First-principles data

DFT-PBEsol predicts that Ba3SrTa2O9 (#164) (+1.6% biaxial strain parallel to (11-20)) has a (11-20) out-of-plane strain of -1.052 %.

DFT-PBEsol gives AgAl4 (#187) (+1% biaxial strain parallel to (11-20)) a (11-20) out-of-plane strain of -1.538 %.

DFT-PBEsol gives Cs2CuScCl6 (#164) (-1% biaxial strain parallel to (11-20)) a (11-20) out-of-plane strain of 0.716 %.

DFT-PBEsol predicts that TiCrC2 (#166) (-1.6% biaxial strain parallel to (11-20)) has a (11-20) out-of-plane strain of 1.022 %.

DFT-r2SCAN predicts that TiMo3CN3 (#156) (-1.5% biaxial strain parallel to (11-20)) has a (11-20) out-of-plane strain of 1.055 %.

DFT-r2SCAN gives corundum-type Mg4Ta2O9 (P-3c1) (+2.4% biaxial strain in the (11-20) plane) a (11-20) out-of-plane strain of -1.663 %.

DFT-PBE predicts that GeSi3C3Sn (#156) (+1.2% biaxial strain parallel to (11-20)) has a (11-20) out-of-plane strain of -0.635 %.

DFT (LDA) predicts that Ti (P6/mmm) (+1.6% biaxial strain in the (11-20) plane) has a (11-20) out-of-plane strain of -1.232 %.

DFT-r2SCAN gives YLu2ScO6 (#146) (-1% biaxial strain parallel to (11-20)) a (11-20) out-of-plane strain of 0.630 %.

DFT-PBE predicts that Ti3CN2 (#164) (+0.5% biaxial strain parallel to (11-20)) has a (11-20) out-of-plane strain of -0.278 %.

DFT-PBE predicts that β-tridymite silica (-2% biaxial strain parallel to (11-20)) has a (11-20) out-of-plane strain of 2.047 %.

DFT-PBE predicts that NbCrCN (#156) (+3% biaxial strain parallel to (11-20)) has a (11-20) out-of-plane strain of -1.774 %.